DFT results

1. GaN (gallium mononitride), defect pair of the N vacancy and a B-for-Ga substitution, charge +3, Cs symmetry, local vibrational mode: the 5th highest of 9, mostly of atoms other than the defect's B, in a phonon gap: DFT (r2SCAN) (remark: its lab check passed, but had no case like this) harmonic wavenumber 480 cm-1, harmonic wavenumber (¹⁵N in place of ¹⁴N at an N 1.53 Å from the defect's B) 472 cm-1
2. cubic diindium trioxide, defect pair of an O interstitial and a Mo-for-In substitution, charge +1, C1 symmetry, local vibrational mode: the 3rd highest of 6, mostly of atoms other than the defect's O: RPBE at r²SCAN's lattice (remark: its lab check passed, but had no case like this) harmonic wavenumber 670 cm-1
3. 2H-tungsten(IV) selenide, defect pair of the Se vacancy and a N-for-Se substitution, 2H polytype, at the measured lattice, charge 0, C1 but nearly C3v symmetry, local vibrational mode: the 2nd highest of 3: hybrid DFT (HSE06) harmonic wavenumber 711 cm-1
4. pristine Mo(110), band of the bend of CH bonded to two C and Mo (the lower in wavenumber of 2 such; one mode per cell) at the reacting site before the step C5H5* → C5H4* + H* (earlier: Cp is adsorbed alone), A_cell = 1.1 nm²: rev-vdW-DF2 (remark: such values missed their lab check in r2SCAN+rVV10) harmonic wavenumber 663 cm-1
5. amorphous SiO2 with 4.1 OH per nm², band of the bend of OH bonded to Si (mixed with the Si-O stretch of OH bonded to Si; motion of the slab's own bonds; one mode per cell) at the reacting site after the step O-H* + O-Ru(EtCp)* → (O)2Ru* + EtCpH (earlier: Ru(EtCp)(dmpd) binds at O-H and loses dmpd as Hdmpd; dmpd = 2,4-dimethylpentadienyl), 1.5 nm² cell: rev-vdW-DF2 (remark: such values missed their lab check in r2SCAN+rVV10; one small patch, and a learned potential made the glass; the product may have lower forms) harmonic wavenumber 818 cm-1
6. clean InAs(110), band of the In-Cl stretch of Cl bonded to In (one mode per cell) at the reacting site after the step HfCl4 → HfCl3* + Cl*, A_cell = 1.6 nm²: DFT-PBEsol (remark: the product may have lower forms) harmonic wavenumber 310 cm-1
7. pristine Al(111), band of the Al-Cl stretch of Cl bonded to Al and Mo (2 modes per cell) at the reacting site after the step MoCl5 → MoCl4* + Cl*, A_cell = 1.1 nm²: r²SCAN+rVV10 (remark: such values missed their lab check in r2SCAN+rVV10; the product may have lower forms) harmonic wavenumber (intensity-weighted mean) 324 cm-1
8. Si(100)-(2×1), with one H on each dimer atom, band of the bend of CH bonded to two C and Si (mixed with the bend of CH bonded to two C; C-C stretch of CH bonded to two C; the 3rd highest in wavenumber of 3 such; one mode per cell) at the reacting site after the step Si-H* + CoCp2 → Si-C5H5* + CoH(C5H5), 1.2 nm² cell: DFT-PBEsol (remark: the product may have lower forms) harmonic wavenumber 909 cm-1
9. AlN(10-10) slab with a single H adsorbed on every top-layer N and a single OH on every top-layer Al, band of the bend of OH bonded to Al (mixed with the Al-O stretch of OH bonded to Al; 4 modes per cell) at the reacting site before the step O-H* + MoO2Cl2 → O-MoO2Cl* + HCl, A_cell = 0.9 nm²: r²SCAN+rVV10 harmonic wavenumber (intensity-weighted mean) 831 cm-1, harmonic wavenumber with D in place of H 614 cm-1
10. bare Ru(0001), band of the C-H stretch of CH bonded to two C and two Ru (2 modes per cell) at the reacting site after the step RuCp2 → C10H9Ru* + H* (RuCp2 dissociates at a C-H bond of a ring), 1.0 nm² cell: r²SCAN+rVV10 (remark: such values missed their lab check in r2SCAN+rVV10; the product may have lower forms) harmonic wavenumber (intensity-weighted mean) 3127 cm-1, anharmonic wavenumber (Morse estimate) 2990 cm-1, harmonic wavenumber with D in place of H 2309 cm-1
11. amorphous InGaZnO4 with a surface OH density of 6.9 nm⁻², band of the bend of OH bonded to In and Zn (the lower in wavenumber of 2 such; one mode per cell) at the reacting site after the step O-H* + O-AlMe2* → (O)2AlMe* + CH4 (earlier: AlMe3 monomer binds at O-H and loses Me as CH4), A_cell = 1.2 nm²: rev-vdW-DF2 (remark: such values missed their lab check in r2SCAN+rVV10; one small patch, and a learned potential made the glass; the product may have lower forms; less sure, as it couples to atoms that were held) harmonic wavenumber 669 cm-1
12. rutile germanium(IV) oxide (P4_2/mnm, No. 136), defect pair of a N-for-O substitution and a F-for-O substitution, charge 0, C2v symmetry, local vibrational mode: the highest of 2: RPBE at r²SCAN's lattice (remark: its lab check passed, but had no case like this; may lie within the host's longitudinal optical band) harmonic wavenumber 914 cm-1
13. hydroxylated m-HfO2(-111) with 2.3 terminal and 2.3 bridging OH groups per nm², band of the Si-O stretch of O bonded to three Hf and Si (mixed with the bend of OH bonded to two Hf; 2 modes per cell) at the reacting site after the step O-H* + Si2Cl6 → O-Si(SiCl3)Cl2* + HCl (SiCl3 = trichlorosilyl), A_cell = 1.3 nm²: r²SCAN+rVV10 (remark: such values missed their lab check in r2SCAN+rVV10; the product may have lower forms) harmonic wavenumber (intensity-weighted mean) 666 cm-1, harmonic wavenumber with D in place of H 605 cm-1
14. InP (indium monophosphide), defect pair of a S-for-P substitution and a Be-for-In substitution, charge 0, C3v symmetry, local vibrational mode: the highest of 6, 2-fold degenerate: RPBE at r²SCAN's lattice harmonic wavenumber (64-site cell, one k-point) 483 cm-1
15. MgO (magnesium monoxide), defect pair of the Mg vacancy and a B-for-Mg substitution, charge -1, Cs symmetry, local vibrational mode: the 3rd highest of 4, mainly a stretch of O-B: PBEsol at r²SCAN's lattice (remark: its lab check passed, but had no case like this) harmonic wavenumber 815 cm-1
16. Si0.5Ge0.5(100), with OH on each dimer's Si and H on its Ge, on alternate sides of the row, band of the umbrella of CH3 bonded to N (6 modes per cell) at the reacting site after the step O-H* + Hf(NMe2)4 → O-Hf(NMe2)3* + HNMe2, 1.2 nm² cell: rev-vdW-DF2 (remark: one random arrangement of the alloy; the product may have lower forms) harmonic wavenumber (intensity-weighted mean) 1410 cm-1